monoclinic Li2Mg3TiO6 [C2/m, no. 12]
functional: r²SCAN with spin–orbit coupling
valence-band spin-splitting energy: 0.00 meV
valence-band linear Rashba/Dresselhaus spin-splitting coefficient: 0.00 eV Å
spin splitting ΔCB: 0.00 meV
spin-splitting coefficient αCB: 0.00 eV Å

monoclinic K2TiH2F8 [P21/c, no. 14]
functional: r²SCAN with spin–orbit coupling
valence-band spin-splitting energy: 0.00 meV
valence-band linear Rashba/Dresselhaus spin-splitting coefficient: 0.00 eV Å
spin splitting ΔCB: 0.00 meV
spin-splitting coefficient αCB: 0.00 eV Å

Cs2PtICl3 [Amm2]
functional: r²SCAN with spin–orbit coupling
valence-band spin-splitting energy: 9 meV
valence-band linear Rashba/Dresselhaus spin-splitting coefficient: 0.10 eV Å
spin splitting ΔCB: 0.00 meV

tetragonal KAlF4 [P4/mmm, no. 123]
functional: r²SCAN with spin–orbit coupling
valence-band spin-splitting energy: 0.00 meV
valence-band linear Rashba/Dresselhaus spin-splitting coefficient: 0.00 eV Å
spin splitting ΔCB: 0.00 meV
spin-splitting coefficient αCB: 0.00 eV Å

Cs6OBr4 [R-3c]
functional: r²SCAN with spin–orbit coupling
valence-band spin-splitting energy: 0.00 meV
valence-band linear Rashba/Dresselhaus spin-splitting coefficient: 0.00 eV Å
spin splitting ΔCB: 0.00 meV
spin-splitting coefficient αCB: 0.00 eV Å

rhombohedral HfNF [R-3m, no. 166]
functional: r²SCAN with spin–orbit coupling
valence-band spin-splitting energy: 0.00 meV
valence-band linear Rashba/Dresselhaus spin-splitting coefficient: 0.00 eV Å
spin splitting ΔCB: 0.00 meV
spin-splitting coefficient αCB: 0.00 eV Å

orthorhombic Rb2LiSrCl5 [Cmc21, no. 36]
functional: r²SCAN with spin–orbit coupling
valence-band spin-splitting energy: 0.00 meV
valence-band linear Rashba/Dresselhaus spin-splitting coefficient: 0.06 eV Å
spin splitting ΔCB: 0.00 meV

Ba2SiSe2S2 [P21/m]
functional: r²SCAN with spin–orbit coupling
valence-band spin-splitting energy: 0.00 meV
valence-band linear Rashba/Dresselhaus spin-splitting coefficient: 0.00 eV Å
spin splitting ΔCB: 0.00 meV
spin-splitting coefficient αCB: 0.00 eV Å

triclinic C12H11ClN4O2 [P-1, no. 2]
functional: r²SCAN with spin–orbit coupling
valence-band spin-splitting energy: 0.00 meV
valence-band linear Rashba/Dresselhaus spin-splitting coefficient: 0.00 eV Å
spin splitting ΔCB: 0.00 meV
spin-splitting coefficient αCB: 0.00 eV Å

C14H10N4O6 [P21/c]
functional: r²SCAN with spin–orbit coupling
valence-band spin-splitting energy: 0.00 meV
valence-band linear Rashba/Dresselhaus spin-splitting coefficient: 0.00 eV Å
spin splitting ΔCB: 0.00 meV
spin-splitting coefficient αCB: 0.00 eV Å

triclinic C6H8ClNO2 [P-1, no. 2]
functional: r²SCAN with spin–orbit coupling
valence-band spin-splitting energy: 0.00 meV
valence-band linear Rashba/Dresselhaus spin-splitting coefficient: 0.00 eV Å
spin splitting ΔCB: 0.00 meV
spin-splitting coefficient αCB: 0.00 eV Å

monoclinic Tl6AtBr5 [C2/m, no. 12]
functional: r²SCAN with spin–orbit coupling
valence-band spin-splitting energy: 0.00 meV
valence-band linear Rashba/Dresselhaus spin-splitting coefficient: 0.00 eV Å
spin splitting ΔCB: 0.00 meV
spin-splitting coefficient αCB: 0.00 eV Å

BeBrCl [Ima2]
functional: r²SCAN with spin–orbit coupling
valence-band spin-splitting energy: 11 meV
valence-band linear Rashba/Dresselhaus spin-splitting coefficient: 0.09 eV Å
spin splitting ΔCB: 0.00 meV

C3H7NO4 [Pna21]
functional: r²SCAN with spin–orbit coupling
valence-band spin-splitting energy: 2 meV
spin splitting ΔCB: 0.00 meV

orthorhombic GeP2 [Pbam, no. 55]
functional: r²SCAN with spin–orbit coupling
valence-band spin-splitting energy: 0.00 meV
valence-band linear Rashba/Dresselhaus spin-splitting coefficient: 0.00 eV Å
spin splitting ΔCB: 0.00 meV
spin-splitting coefficient αCB: 0.00 eV Å

Na6OSe2 [P-3m1]
functional: r²SCAN with spin–orbit coupling
valence-band spin-splitting energy: 0.00 meV
valence-band linear Rashba/Dresselhaus spin-splitting coefficient: 0.00 eV Å
spin splitting ΔCB: 0.00 meV
spin-splitting coefficient αCB: 0.00 eV Å